DFT results

| Compound | Symmetry | Functional | Real part of the dielectric function at 633 nm | ε″(633 nm) |
|---|---|---|---|---|
| Pt$_{2}$HfMg | #63 | r2SCAN | -9.8 | 9.4 |
| AlAu$_{3}$Cu | #12 | r2SCAN | -14 | 9.5 |
| RuNbZr$_{2}$ | #123 | r2SCAN | -1.1 | 19 |
| BaAuZn2P | I4mm | r2SCAN | 12 | 16 |
| Al$_{5}$PdRhCa | #44 | r2SCAN | -7.2 | 15 |
| AgMn$_{2}$Ti$_{3}$ | #123 | r2SCAN | 16 | 28 |
| YSc3 | P-6m2 | r2SCAN | 0.09 | 20 |
| Sn$_{2}$PdCa$_{2}$ | #127 | r2SCAN | -1.3 | 18 |